DFT results

| crystal | symmetry | system | method | D(E) averaged from about 0.4 eV below to about 0.4 eV above E_F [states/eV per atom] |
|---|---|---|---|---|
| orthorhombic ordered Zr0.5Ti0.5Si2 | F222, orthorhombic | W incorporated on the Ti sublattice (W(Ti)), doped with 16.7% tungsten | r2SCAN meta-GGA | 0.303 |